First-principles data

GaCu₂ScO₄ in #164, -1.6% strain applied along the [0001] axis by PBEsol → low-frequency dielectric constant 11.8
forsterite (Mg₂SiO₄) in #62 by PBEsol → low-frequency dielectric constant 7.1; vs measured: static permittivity = 6.2 (forsterite, 298 K)
Al₃SbAs₂ in #156 by PBEsol (remark: doubtful) → low-frequency dielectric constant 12.5
CaHgOS in P63mc by PBEsol (remark: doubtful) → low-frequency dielectric constant 21.2
Al₂InN₃ in #156 by PBEsol (remark: doubtful) → low-frequency dielectric constant 10.1
AlGaAs₂ in #160 by PBEsol (remark: doubtful) → low-frequency dielectric constant 13.8
orthorhombic TlCl by PBE → low-frequency dielectric constant 21.2; vs measured: TlCl (CsCl type (B2), Pm-3m): static permittivity = 32 (at 0.5-1 MHz)
Al2PAs in P3m1, +2.4% biaxial strain in the (0001) plane by PBE → low-frequency dielectric constant 11.4
LiKSe in #129, +0.8% strain applied along the [100] axis by PBEsol → low-frequency dielectric constant 8.4
MoWS₄ in #187, under 0.5 GPa pressure by PBE+D3(BJ) → low-frequency dielectric constant 12.4
CrO₃ in #40, +1.5% strain applied along the [001] axis by PBE+D3(BJ) → low-frequency dielectric constant 6.5
rock-salt CaSe in #225, sheared by +3.38% between the [001] and [110] axes by PBEsol → low-frequency dielectric constant 12.0; vs measured: unstrained CaSe (Fm-3m): static permittivity = 7.8
HfSe₂ in #14, -2% biaxial strain parallel to (100) by PBE (remark: doubtful) → low-frequency dielectric constant 23.9; vs measured: unstrained HfSe2 (CdI2 type, P-3m1): static permittivity = 38.2 (in the basal plane, 298 K, infrared reflectance)
AgNaH₂O₂ in #18 by PBEsol → low-frequency dielectric constant 13.1
ScAlN2 in P3m1, at 10 GPa by r2SCAN → low-frequency dielectric constant 155.3
B1 NaH by r2SCAN+D3(BJ)-ATM → low-frequency dielectric constant 8.1
BeLiAs in #194, at the lattice parameters of LiBeSb by PBE → low-frequency dielectric constant 42.8
AuRbSe in #63, +4.5% biaxial strain parallel to (001) by PBEsol → low-frequency dielectric constant 8.6
CdGeBr₆ in #146 by PBE+D3(BJ) → low-frequency dielectric constant 8.5
ZnSe by LDA (remark: doubtful) → low-frequency dielectric constant 10.1; vs measured: static permittivity = 9.2 (zincblende)
alpha-B₆O, +0.8% strain applied along the [11̄00] axis by PBEsol → low-frequency dielectric constant 6.5
Rb4HgP2 in R-3m by PBEsol (remark: doubtful) → low-frequency dielectric constant 8.5
wurtzite CdS in P63mc by PBE (remark: doubtful) → low-frequency dielectric constant 10.0; vs measured: static permittivity = 10 (wurtzite, 300 K)
Al₃P₂As in #156 by PBEsol → low-frequency dielectric constant 10.9